r2SCAN+rVV10 run on copper (111) face carrying 25% of a monolayer of S (remark: the added element's arrangement is assumed) finished: work function = 5.66 eV
RPBE run on Ru(0001) with 1/4 ML of substitutional Pt in the topmost layer (remark: the added element's arrangement is assumed) finished: work function = 4.94 eV
r2SCAN+rVV10 run on Mo(110) with 1/4 ML of substitutional Mg in the topmost layer (remark: the added element's arrangement is assumed) finished: work function = 4.46 eV